Crystal; Symmetry; System; Theory; Remark; Result
polar o-phase ZrO2 (Pca21, No. 29) with S at an anion-site fraction of 1.56%; -; zero stress, Zr32O63S supercell, homogeneous polarization switching via the tetragonal phase; r2SCAN+rVV10; -; "mean travel of the anions relative to the cations 0.609 Å; effective charge of an anion over its travel -1.96 e"
a (001) superlattice of perovskite SrTiO3 and SrHfO3; -; 2 and 2 cation planes in turn, stress-free, space group Pmc21; HSE06 on r2SCAN+rVV10 geometries; not checked against measurements; calculated band gap 4.20 eV
Ca-substituted InP (F-43m, 3.12% Ca occupancy on the In site, 6.1×10²⁰ cm⁻³); -; regular array of uncharged dopant atoms, r2SCAN+rVV10-optimized cell of the undoped host, spin-orbit effects omitted; r²SCAN; the same calculation in HSE06 missed its lab check; "calculated change in the band gap (undoped host with as many holes in jellium) 0.012 eV; rise of the absorption edge (undoped host with as many holes in jellium) 0.336 eV; optical effective mass (undoped host with as many holes in jellium) 0.515 m_e; unscreened plasma energy (undoped host with as many holes in jellium) 1.28 eV"
TiN(111) with 1 ML O in the next-layer N positions and H on one third of the O; -; gain peak (mostly the symmetric C-H stretch of CH3 bonded to Si) in the infrared difference spectrum (after less before, reacting groups only, field normal to the surface, 20 cm-1 line width) of the step O-H* + SiMe3(NMe2) → O-SiMe3* + HNMe2, 0.9 nm² supercell; r2SCAN+rVV10; "such values missed their lab check in r2SCAN+rVV10; an idealized termination; the product may have lower forms"; harmonic wavenumber 3018 cm-1
homogeneous gas-phase protolytic reaction between AlCl2F and HF producing AlClF2 and HCl; -; -; PBE0-D3(BJ)//ωB97X-D3(BJ); -; reaction enthalpy at 298 K -19.2 kJ/mol
In-doped Si3Ge (P-4m2, 0.521% of Si sites substituted, 1.9×10²⁰ cm⁻³); -; chemically ordered alloy, neutral supercell dopants, site coordinated by 2 Si + 2 Ge, host r2SCAN lattice constants, mm2 site symmetry, SOC neglected; LAK on r2SCAN geometries; "the same calculation in HSE06 missed its lab check; another form is close in energy, and other methods may prefer it"; calculated change in the band gap on doping (between the host-like band edges) -0.075 eV
single S_ad on clean W2N(001) (β-Mo2N type, tetragonal); -; -; transition-state theory on r2SCAN+rVV10 with rev-vdW-DF2's prefactor; "this method missed its lab check on barriers; the slab's magnetism may be an artefact; the surface is metastable, as it has a lower form"; "rate per path of hopping in the second easiest direction (25 °C) 2.2e-16 s⁻¹; rate per path of hopping in the second easiest direction (100 °C) 1e-10 s⁻¹; rate per path of hopping in the second easiest direction (250 °C) 0.00028 s⁻¹; rate per path of hopping in the second easiest direction (400 °C) 1.0 s⁻¹"
Ga2O3 with an amorphous structure; -; "Ga atom (bonded to 4 O and 1 H; to 5 O without the defect; 1.74 Å from the defect) at an O vacancy holding two H (charge 0; as two H on metals; the missing O was bonded to 3 Ga; nearest metals Ga at 1.6 Å, Ga at 2.0 Å, Ga at 2.1 Å, Ga at 3.0 Å and Ga at 3.6 Å)"; HSE06 on r2SCAN geometries; "such values missed their lab check; a learned potential made the glass"; quadrupole coupling C_Q of ⁷¹Ga -8.9 MHz
amorphous-phase LaAlO3; -; reaction La-O + H2 → La-H + H-O of one molecule with one La-O bond, a single representative La–O bond, 2.5 Å, whose attacked La has 8 O nearest neighbours and whose leaving O has 1 Al and 3 La at angles of 92°, 98° and 104° to it, after the reaction step; r2SCAN+rVV10; "a learned potential made the glass; other bonds change too"; "Bader charge of the attacked La 2.11 e; Bader charge of the leaving O -1.47 e; Bader charge of the molecule's attacking H -0.66 e; Bader charge of the transferred H 0.61 e"
diffusion of the pair of substitutional S and a vacancy on Si sites along the (112)[1-10] symmetric tilt grain boundary in C11b WSi2; -; -; r²SCAN; not checked against measurements; "migration barrier (along [1-10]) 2.32 eV; migration barrier (along [11-1]) 3.21 eV; migration barrier in the easiest direction minus the bulk's 1.04 eV; migration barrier in the easiest direction minus the bulk's, plus the segregation energy -1.18 eV"
amorphous gallium zinc oxide with an atomic Ga:Zn ratio of 2:1; -; "O atom (bonded to 1 Ga and 2 Zn; 2.91 Å from the defect) at an O vacancy with one H 2.3 Å away (charge -1; as H on metal; the missing O was bonded to 2 Ga and 1 Zn; the metals nearest to the vacant site are Zn at 1.2 Å, Ga at 1.7 Å, Ga at 2.5 Å, Ga at 3.0 Å and Ga at 3.1 Å)"; LAK on r2SCAN geometries; "such values missed their lab check; a learned potential made the glass; metals trap two of the electrons"; quadrupole coupling C_Q of ¹⁷O 4.05 MHz
*CHOH → *HCO + *H on Mo5Si3(110) (Si-terminated); -; -; harmonic transition-state theory on rev-vdW-DF2; this method missed its lab check on barriers; "log10 of the forward rate constant in s⁻¹ (200 °C) 6.4; log10 of the forward rate constant in s⁻¹ (300 °C) 7.6; log10 of the forward rate constant in s⁻¹ (400 °C) 8.4; log10 of the backward rate constant in s⁻¹ (300 °C, per site at unit coverages) 0.3"
hexagonal Ti2AlC; P6_3/mmc, hexagonal; aluminum-site zinc; optB86b-vdW on r2SCAN geometries; not checked against measurements; solution energy (against bulk Zn and bulk Al) 0.70 eV
amorphous In-Ga-Zn oxide (In:Ga:Zn = 2:1:2); -; "Zn atom (bonded to 4 O; 2.49 Å from the defect) at interstitial H (charge -1; as a hydroxyl; nearest metals Zn at 2.3 Å, Zn at 2.4 Å, In at 2.4 Å, Zn at 2.5 Å and Ga at 3.3 Å)"; LAK on r2SCAN geometries; "such values missed their lab check; a learned potential made the glass; it may ionize in a larger cell; metals trap two of the electrons, and in HSE06 such forms are almost never as stable as charge +1; the sign means little, as η is near 1"; quadrupole coupling C_Q of ⁶⁷Zn -17.3 MHz
bare tetragonal SrTiO3(001), SrO-ended; -; ordered monolayer of the thiol C18H38S (R-SH → RS* + H*, R = octadecyl, H* on a surface anion); optB88-vdW on rev-vdW-DF2 geometries; "not checked against measurements; a small difference, which magnifies errors; at one density or more, protons moved, so the layer isn't quite the equation's product"; reaction energy per added molecule (on going from 3.30 to 4.95 per nm², negative if favourable) -3.0 eV
(0001)-oriented α-Al2O3 with a hydroxylated surface (15.3 bridging OH sites/nm²); -; "band of the Al-O stretch of O bonded to two Al and Ru (mixed with the bend of CH bonded to two C and Ru; one mode per cell) at the reacting site after the step O-H* + Ru(EtCp)2 → O-Ru(EtCp)* + EtCpH, 1.4 nm² supercell"; PBEsol; "not checked against measurements; the product may have lower forms"; infrared intensity (per cell, field normal to the surface) 54 km/mol
Cl(ads) on Mo3Si(110) (Si termination, F precoverage 14.8 nm⁻²); -; 1.35 nm² surface supercell; rev-vdW-DF2; "the surface itself rearranges; the layer has a lower arrangement that the search missed; may include a further rebuilding of the surface"; "net Bader charge on the adsorbate -0.48 e; work function change on adsorption -0.02 eV; highest harmonic wavenumber of the adsorbate 258 cm-1"
heavily carbon-doped InAlP2 (P-4m2) with 12.5% aluminum-site substitution (1.4×10²¹ cm⁻³); -; long-range-ordered alloy, q = 0 dopant with periodic images, r2SCAN lattice of the undoped host, site point group m, no SOC; r²SCAN; "not checked against measurements; another form is close in energy, and other methods may prefer it; the valence band edge is ill-defined"; "calculated mean energy of the minority-spin impurity band in the gap (above the valence band edge) 1.48 eV; calculated bottom of the minority-spin impurity band in the gap (above the valence band edge) 1.30 eV; calculated top of the minority-spin impurity band in the gap (above the valence band edge) 1.56 eV; filling of the minority-spin impurity band in the gap 0.0 %; share on C of the minority-spin impurity band in the gap 29 %; share on C's neighbors of the minority-spin impurity band in the gap 19 %"
α-cristobalite SiO2(101) surface with 4.9 single silanol groups per nm²; -; band of the O-H stretch of OH bonded to Hf and Si (one mode per cell) at the reacting site before the step O-Hf(OMe)3* → O-HfH(OMe)2* + H2C=O (earlier: Hf(OMe)4 monomer binds at O-H and loses OMe as MeOH), 1.6 nm² supercell; r2SCAN+rVV10; -; "mean length of the stretching bonds 0.969 Å; Cartesian force constant between the bond's two atoms (along the bond) 46.0 eV/Å²"
the reaction Rh(hfac)(CO)* → Rh(hfac)* + CO* on Rh(100); -; hfac: hexafluoroacetylacetonate; harmonic transition-state theory on RPBE//rev-vdW-DF2; -; "log10 of the forward rate constant in s⁻¹ (200 °C) 7.9; log10 of the forward rate constant in s⁻¹ (300 °C) 8.8; log10 of the forward rate constant in s⁻¹ (400 °C) 9.4"
breaking of the Al-P bond in a cluster model of AlP, AlCl2(H2O)-PH2, on reaction with HCl in the aqueous phase; -; 3 additional explicit water molecules, 1 M preassociated etchant, incoming ligand binds to the metal first; ωB97M-V/SMD//B3LYP-D4; "this method missed its lab check; includes the metal's uptake of water; the metal may hold too few waters"; electronic energy of the product complex relative to the separated reactants -133.8 kJ/mol
amorphous indium gallium oxide with an atomic In:Ga ratio of 2:1; -; "O atom (bonded to 3 In; 3.11 Å from the defect) at an O vacancy holding two H (charge +2; as one H on metal and a hydroxyl; the missing O was bonded to 2 In and 1 Ga; nearest metals Ga at 1.9 Å, In at 2.2 Å, In at 2.2 Å, In at 3.4 Å and In at 3.7 Å)"; r²SCAN; "not checked against measurements; a learned potential made the glass; without the cell's charged background, about 0.2 eV higher per unit of positive charge; with the core hole its sign may differ"; "initial-state O 1s binding-energy shift (relative to its element's mean in the defect-free film) -0.19 eV; initial-state O 1s binding-energy shift (relative to the same atom without the defect) 0.21 eV"
rhombohedral IGZO; R3m, rhombohedral; boron interstitial, ordered approximant, net defect charge +3 e; r2SCAN + T-matrix; "not checked against measurements; the defect's scattering is probably a little low; a charged defect's resonance can depend on the cell's size; the real, disordered material conducts heat much less well"; lowest resonant phonon-scattering frequency (sharp or broad, from the scattering phase shifts) 2.0 THz
clean, distorted cubic TaN(100) surface; -; "surface Ta atom (bonded to 5 N, and to O of the adsorbate; 0.4 Å below the adsorbate-free surface's top heavy atom; one of 2 alike) beside intact adsorbed O3, surface coverage 0.65 nm⁻²"; RPBE ΔSCF on r2SCAN+rVV10 geometries; "its lab check passed, but had no case like this; the thin slab distorts; the surface is metastable, as it has a lower form; the slab is probably too thin, so it may be 0.4 eV off; its calibration, in a metal, may not carry over; at best metastable, as a reacted form is lower"; core-level Ta 4f7/2 binding energy (from the Fermi level, calibrated to one measured line) 23.82 eV